According to PBEsol, the neutral V_{Ir} defect in Sr2Ir3Rh (space group R-3m) (vs. pure elements, 24 atoms/cell) has a ΔEf of 1.3 eV.
According to PBEsol, AcIrCoO6 (space group P312) has a cell length a of 5.086 angstrom and a c of 5.241 angstrom.
At the HISS level, the (110) face of VWSn (space group I4/mmm) (film 8.9 angstroms in thickness) (remark: doubtful: it includes the strain energy of another functional's geometry) shows a specific surface energy of 1.5 J/m².
At the vdW-DF3-opt1 level, the (010) face of Ca2CdBi2 (space group Cmc2_1) (film 17.5 angstroms in thickness) (remark: doubtful: it includes the strain energy of another functional's geometry) shows a specific surface energy of 0.6 J/m².